First-principles data

According to r2SCAN+D3(BJ), Hf2TiTe6 (C2/m) has a minimum first-shell distance around Ti of 2.796 Å and a maximum first-shell Ti–neighbour separation r_max of 2.797 Å. At the r2SCAN level, HfTi2Zn2Al2 (C2/m) shows a minimum first-shell distance around Ti of 2.807 Å and a maximum first-shell Ti–neighbour separation r_max of 2.938 Å. According to r2SCAN, TiPdAu6 (C2/m) has a minimum first-shell distance around Ti of 2.842 Å and a maximum first-shell Ti–neighbour separation r_max of 2.893 Å. At the r2SCAN level, Ti3Al7 (C2/m) shows a minimum first-shell distance around Ti of 2.720 Å and a maximum first-shell Ti–neighbour separation r_max of 2.927 Å. At the r2SCAN level, Ti6CSe2 (C2/m) shows a minimum first-shell distance around Ti of 2.136 Å and a maximum first-shell Ti–neighbour separation r_max of 2.655 Å. At the PBEsol level, Ti4Ni4GeSi3 (Pm) shows a minimum first-shell distance around Ti of 2.560 Å and a maximum first-shell Ti–neighbour separation r_max of 3.237 Å. At the r2SCAN level, TiWAl6 (C2/m) shows a minimum first-shell distance around Ti of 2.681 Å and a maximum first-shell Ti–neighbour separation r_max of 2.846 Å. At the r2SCAN level, ZrTi2PdSi4 (Pm) shows a minimum first-shell distance around Ti of 2.567 Å and a maximum first-shell Ti–neighbour separation r_max of 3.038 Å. According to r2SCAN, Ti3Te4 (C2/m) has a minimum first-shell distance around Ti of 2.710 Å and a maximum first-shell Ti–neighbour separation r_max of 3.464 Å. According to HSE06+D3, C2H12F6N6Ti (C2/m) has a minimum first-shell distance around Ti of 1.869 Å and a maximum first-shell Ti–neighbour separation r_max of 1.871 Å. According to HSE06+D3, Zr2TiPtS8 (P2/m) has a minimum first-shell distance around Ti of 2.450 Å and a maximum first-shell Ti–neighbour separation r_max of 2.456 Å. At the r2SCAN+D3(BJ) level, TiTeSe2 (Pm) shows a minimum first-shell distance around Ti of 2.586 Å and a maximum first-shell Ti–neighbour separation r_max of 3.049 Å. At the r2SCAN level, TiPd2Ag4 (C2/m) shows a minimum first-shell distance around Ti of 2.651 Å and a maximum first-shell Ti–neighbour separation r_max of 2.974 Å. According to PBEsol, TiCo5 (Cm) has a minimum first-shell distance around Ti of 2.445 Å and a maximum first-shell Ti–neighbour separation r_max of 2.562 Å. According to r2SCAN, Na2ScTiO4 (P2/m) has a minimum first-shell distance around Ti of 2.082 Å and a maximum first-shell Ti–neighbour separation r_max of 2.089 Å. According to r2SCAN, TiNbGe2Si2 (C2) has a minimum first-shell distance around Ti of 2.608 Å and a maximum first-shell Ti–neighbour separation r_max of 3.314 Å.